DFT results

r2SCAN with HSE06 band edges run on Bi6SeO12 [R-3], N on O's site, site 18f at 0.04 0.16 0.89, in equilibrium with the phases into which the crystal would decompose finished: defect formation energy of the +3 charge state for E_F at the valence band edge = 0.70 eV, defect formation energy of the +2 charge state for E_F at the valence band edge = 1.40 eV, defect formation energy of the 0 charge state for E_F at the valence band edge = 3.90 eV, defect formation energy of the -1 charge state for E_F at the valence band edge = 5.58 eV
r2SCAN with HSE06 band edges run on Ga4As3P [P-43m], V on Ga's site, in the growth that favours it most finished: energy of defect formation with the Fermi level at the gap centre = 1.69 eV
r2SCAN run on TaPd [P4/nmm], neutral Ta vacancy, Ta-rich finished: formation energy of the unrelaxed defect = 3.02 eV, net magnetic moment change Δμ = 0.0 μ_B
r2SCAN with HSE06 band edges run on IrSbAs [#14], arsenic-site silicon (SiAs), at the defect's most favorable μ limit finished: defect formation energy of the 0 charge state for E_F at the valence band edge = 0.93 eV, defect formation energy of the -1 charge state for E_F at the valence band edge = 0.93 eV
r2SCAN with HSE06 band edges run on BaAg₂PdF₆ [#12], hydrogen interstitial defect (Hᵢ) finished: unpaired electron count at charge +1 = 0.00, unpaired electron count at charge 0 = 1, unpaired electron count at charge -1 = 0.00
RPA+ on HSE06's orbitals run on bulk 2H-WS₂, interstitial iron (Feᵢ) diffusion, neutral charge state, unpaired electrons: 2 (remark: HSE06's gap at that k-point is only 0.33 eV in one structure, and the RPA is unsure at small gaps; The program warned of gap_may_close; this method missed its lab check) finished: migration energy barrier E_m within the (0 0 1) plane = 0.67 eV
HSE06 run on Bi₁₄Mo₅O₃₆ [#5], (1 0 0) surface plane, terminated by O over Bi, O and MoO₂, from the bulk band edges finished: EA = 3.5 eV
HSE06 run on monoclinic Cu₂SiS₃ [#9], sulfur self-interstitial (Sᵢ) (remark: further charges may be stable) finished: charge-state transition level (0/-2) referenced to the VBM = 1.83 eV, charge-state transition level (0/-2) under the CBM = 0.63 eV